First-principles data

We ran r2SCAN+U on SnNiBi₂O₆ (P2₁/c) and found that its Bi 6s orbital occupancy per atom is 1.8, its normalized first moment of the occupied Bi 6s projected density of states about the VBM is -8.34 eV, its Bi 6p orbital occupancy per atom is 1.3, its normalized first moment of the occupied Bi 6p projected density of states about the VBM is -3.91 eV, its Ni 3d orbital occupancy per atom is 8.2 and its normalized first moment of the occupied Ni 3d projected density of states about the VBM is -3.01 eV.
We ran r2SCAN+U+rVV10 on RbCaMnCl5 (C2/c) and found that its average electron effective mass is 0.87 m0.
When AuBiO₃ (Pnma) is calculated with HSE06, the calculated smallest direct gap is 2.05 eV, the calculated energy gap including spin-orbit interaction is 2.07 eV and the calculated smallest direct gap including spin–orbit coupling (SOC) is 2.10 eV.
We ran HSE06 on K2CoF5 (Pmmm) and found that its calculated band gap Eg is 4.06 eV.